Calculated properties

crystal, symmetry, theory, calculated energy gap [eV]
NaAgBa2O4, "P4/mmm, no. 123", HSE06, 2.38
PbRe2O6, "P4/mmm, no. 123", r2SCAN, 0.00
K3AsO4, I-42m, HSE06, 5.06
CeAsS, "P4/nmm, no. 129", PBEsol, 0.00
CoFe2S6, "P21, no. 4", r²SCAN+rVV10, 0.00
SeO2, P42/mbc, HSE06, 5.07
AgPS3, "C2/m, no. 12", r²SCAN+rVV10, 1.58
W2TeSeS2, "Pmn21, no. 31", r²SCAN+D4, 0.89